DFT results

PBE gives a Nb substitutional on Zr (Nb_Zr) in ordered Zr0.5Ti0.5N (P3m1) (site fraction 1/9) (remark: doubtful: it includes the strain energy of another functional's geometry) a substitution energy of 1.0 eV.
r²SCAN+D3(BJ)-ATM gives Zn substituting for Al (next to 2 As and 2 P) in Al2InGaP3As (Cm) (1 in 12) (remark: doubtful) a substitution energy of 1.5 eV.
RPBE predicts that a Cd substitutional on Al (Cd_Al) (next to 1 Ag and 4 Al) in La2AuAgAl6 (Cmm2) (site fraction 1/18) (remark: doubtful: it includes the strain energy of another functional's geometry) has a substitution energy of 0.7 eV.
PET-MAD-S 1.6 (machine-learned potential) predicts that a Si substitutional on Al (Si_Al) in H-phase Ti2AlC (site fraction 1/8) has a substitution energy of -0.3 eV.
SevenNet-l3i5 (machine-learned potential) gives a B substitutional on C (B_C) (site 2 of 3) in SnGe2C3 (Cc) (site fraction 1/18) a substitution energy of 0.1 eV.
LDA gives a Ga substitutional on Cd (Ga_Cd) in ordered Mg0.25Cd0.25Zn0.5O (Amm2) (site fraction 1/4) (remark: doubtful: it includes the strain energy of another functional's geometry) a substitution energy of -1.8 eV.
AM05 predicts that Ga substituting for In (site 2 of 4) in In7As4Sb3 (P1) (1 in 14) (remark: doubtful: it includes the strain energy of another functional's geometry) has a substitution energy of 0.0 eV.
r2SCAN gives Sb substituting for Si in MnP-type PdSi (Pnma) (1 in 16) (remark: doubtful: it includes the strain energy of another functional's geometry) a substitution energy of 1.0 eV.
MACE-MPA-0 (machine-learned potential) predicts that P substituting for S in WMoSTe3 (P3m1) (1 in 4) (remark: doubtful: it includes the strain energy of another functional's geometry) has a substitution energy of 1.1 eV.
MACE-MPA-0 (machine-learned potential) predicts that Zn substituting for Fe (12-fold site) in Fe2As (P4/nmm) (1 in 16) has a substitution energy of 0.7 eV.
MACE-MPA-0 (machine-learned potential) gives Cu substituting for Ca (site 1 of 3) in CaZnO2 (P3m1) (1 in 12) a substitution energy of 4.9 eV.
PET-OMat-S (machine-learned potential) gives an Al substitutional on Si (Al_Si) in ordered Ge0.75Si0.25O2 (P2/m) (site fraction 1/4) a substitution energy of 0.3 eV.